Simulation summary

An O atom (bonded to 3 In and 1 Zn; to 2 In and 1 Zn without the defect; 3.32 Å from the defect) at interstitial H (charge -1; as H on metal; nearest metals In at 1.8 Å, In at 1.9 Å, Zn at 2.6 Å, In at 3.2 Å and Zn at 3.5 Å) in indium zinc oxide (amorphous, 2 In per 1 Zn) was studied in HSE06 on r2SCAN geometries (remark: such values missed their lab check; a learned potential made the glass; usually not the lowest form at this charge), where its C_Q(¹⁷O) equals 6.79 MHz. Within DD-PBE0 on HSE06 geometries, a nearest-neighbor V_N–Be_B pair in cubic BN (boron nitride) (F-43m) (charge -1, spin 1/2, about Cs symmetry, nucleus: B with 3 N at 1.54 to 1.62 Å, 2.67 Å from the atom with the most spin, mean of 2 alike) is found to have a ¹¹B isotropic HFCC of 68.5 MHz, a ¹¹B anisotropic hyperfine constant b (A∥ = a + 2b) of 7.13 MHz, a boron-11 quadrupole coupling constant (QCC) of -0.54 MHz and a net unpaired spin inside the atomic Voronoi polyhedron of 0.101 electrons. A Ta_i center in hexagonal gallium nitride (M_tot = 0 μ_B at q = +5, M_tot = 1 μ_B at q = +4) was studied in r2SCAN + one-dimensional multiphonon theory with HSE06 coupling (remark: the same atoms are lower as another defect; an unsure charge correction; from an extrapolated curve; other routes probably dominate; such values missed their lab check badly, and real capture can be far faster), where its σ_n (direct multiphonon, 300 K, q = +5) equals 1.4e-20 cm². Within r2SCAN+rVV10, rock salt GaN with Mg on 16.7% of the cation sites and Sn on 16.7% of the cation sites (stress-free, one quasi-random Ga32Mg8Sn8N48 cell) (remark: the same calculation in HSE06 missed its lab check) is found to have a calculated band-gap energy (counting any defect levels) of 1.45 eV.